DFT results

cubic Ni [Fm-3m], chlorine interstitial migration, ferromagnetic phase, highest saddle-point configuration of the 3D diffusion pathway, 4 Ni in the first shell of Cl by RPBE -> ħω of Cl (softer of two modes perpendicular to the path, fixed host) 52 meV, higher vibrational energy ħω of Cl perpendicular to the migration path (host atoms fixed) 52 meV
TaN [P-62m], Cl trapped at a vacancy of Ta, the lowest of the inequivalent Ta sites, Cl next to 1 Ta and 6 N by r2SCAN meta-GGA -> lowest of the three local vibrational mode energies of Cl (host atoms fixed) 31 meV, Cl vibrational energy ħω (middle of three modes, frozen host lattice) 31 meV, highest Cl vibrational frequency ħω in the rigid-lattice approximation 47 meV
cubic CoAl [Pm-3m], chlorine interstitial migration, at the highest-energy saddle point for 3D diffusion, Cl coordinated by 2 Co and 3 Al by r2SCAN meta-GGA (remark: run without spin, though r2SCAN would give the crystal moments) -> ħω of Cl (softer of two modes perpendicular to the path, fixed host) 53 meV, higher vibrational energy ħω of Cl perpendicular to the migration path (host atoms fixed) 66 meV
cubic Al₃Sc [Pm-3m], Clᵢ, alternative low-energy configuration, Cl coordinated to 3 Al and 1 Sc, 1.67 Å from the closest Al site of the defect-free lattice by r2SCAN meta-GGA -> lowest of the three local vibrational mode energies of Cl (host atoms fixed) 33 meV, Cl vibrational energy ħω (middle of three modes, frozen host lattice) 34 meV, highest Cl vibrational frequency ħω in the rigid-lattice approximation 34 meV